Computed values

rSCAN run on Al2SSe2 (I41md), -1.2% uniaxial strain along [110] finished: calculated lowest direct band-gap energy E_dir = 3.099 eV
HSE06 run on tetragonal Ba2SeH2 (I4/mmm) finished: calculated lowest direct band-gap energy E_dir = 3.009 eV
GW (G0W0 from r2SCAN) run on tetragonal LaY2O4I (P4/mmm) finished: calculated lowest direct band-gap energy E_dir = 3.215 eV
HSE06@PBE run on hexagonal InAlS3 (P6_3/mmc), -2% biaxial strain in the (10-10) plane finished: calculated lowest direct band-gap energy E_dir = 2.341 eV
HSE06 run on orthorhombic indium(III) oxide (In2O3) (Cmc2_1), +3% biaxial strain in the (001) plane finished: calculated lowest direct band-gap energy E_dir = 2.526 eV, orientationally averaged effective hole mass (harmonic average) = 2.914 m₀, strain energy Es = 12.18 meV atom⁻¹, average in-plane stress (tensile positive) = 3.317 GPa [experimental value: unstrained In2O3 (bixbyite, Ia-3): band gap = 2.9 eV]
GW (G0W0 from HSE06) run on rhombohedral CdZn3GeO6 (R3m) finished: calculated lowest direct band-gap energy E_dir = 1.633 eV
HSE06+D3(BJ) run on orthorhombic C3Se2 (Cmce) finished: calculated lowest direct band-gap energy E_dir = 2.047 eV, orientationally averaged effective hole mass (harmonic average) = 0.602 m₀
GW (G0W0 from r2SCAN) run on cubic perovskite cesium cadmium fluoride (Pm-3m) finished: calculated lowest direct band-gap energy E_dir = 7.659 eV, median of the energy distribution of optical transitions = 16.34 eV